DFT results

DFT (r2SCAN) run on Ca2PbOsO6 (space group R3) finished: Bader partial charge averaged over Ca sites = 1.60 e, Bader partial charge averaged over Pb sites = 1.38 e, Bader partial charge averaged over Os sites = 2.49 e, Bader partial charge averaged over O sites = -1.18 e
DFT (r2SCAN) run on LiNbTeO6 (space group R3) finished: Bader partial charge averaged over Li sites = 0.91 e, Bader partial charge averaged over Nb sites = 2.94 e, Bader partial charge averaged over Te sites = 3.56 e, Bader partial charge averaged over O sites = -1.23 e
DFT (r2SCAN) run on La2Ni3PtSb4 (space group P-4m2) finished: Bader partial charge averaged over La sites = 1.57 e, Bader partial charge averaged over Ni sites = -0.38 e, Bader partial charge averaged over Pt sites = -1.12 e, Bader partial charge averaged over Sb sites = -0.22 e
r2SCAN+rVV10 run on Ba8PN3I4 (space group R-3m) finished: Bader partial charge averaged over Ba sites = 1.33 e, Bader partial charge averaged over P sites = -1.81 e, Bader partial charge averaged over N sites = -1.88 e, Bader partial charge averaged over I sites = -0.80 e
DFT (r2SCAN) run on HfFe3Si2 (space group C2/m) finished: Bader partial charge averaged over Hf sites = 1.67 e, Bader partial charge averaged over Fe sites = -0.18 e, Bader partial charge averaged over Si sites = -0.57 e
DFT (r2SCAN) run on CoPd2Se4 (space group Imma) finished: Bader partial charge averaged over Co sites = 0.57 e, Bader partial charge averaged over Pd sites = 0.20 e, Bader partial charge averaged over Se sites = -0.24 e
r2SCAN+U run on LiFe4CrO8 (space group C2/m) finished: Bader partial charge averaged over Li sites = 0.90 e, Bader partial charge averaged over Fe sites = 1.87 e, Bader partial charge averaged over Cr sites = 1.88 e, Bader partial charge averaged over O sites = -1.28 e
DFT (r2SCAN) run on Ti5NiSb2 (space group I4/mcm) finished: Bader partial charge averaged over Ti sites = 1.04 e, Bader partial charge averaged over Ni sites = -1.66 e, Bader partial charge averaged over Sb sites = -1.76 e
r2SCAN+U run on Tl2NiAsF6 (space group P-1) finished: Bader partial charge averaged over Tl sites = 0.85 e, Bader partial charge averaged over Ni sites = 1.50 e, Bader partial charge averaged over As sites = 1.40 e, Bader partial charge averaged over F sites = -0.77 e
DFT (r2SCAN) run on YPdF6 (space group P-1) finished: Bader partial charge averaged over Y sites = 2.43 e, Bader partial charge averaged over Pd sites = 1.68 e, Bader partial charge averaged over F sites = -0.68 e
r2SCAN+rVV10 run on KAgCu2Te2 (space group C2/m) finished: Bader partial charge averaged over K sites = 0.80 e, Bader partial charge averaged over Ag sites = 0.08 e, Bader partial charge averaged over Cu sites = 0.18 e, Bader partial charge averaged over Te sites = -0.62 e
r2SCAN+rVV10 run on C4H7CdIN2OS2 (space group P21/c) finished: Bader partial charge averaged over Cd sites = 1.06 e, Bader partial charge averaged over C sites = 0.51 e, Bader partial charge averaged over O sites = -1.15 e, Bader partial charge averaged over N sites = -1.34 e, Bader partial charge averaged over H sites = 0.17 e, Bader partial charge averaged over S sites = 0.04 e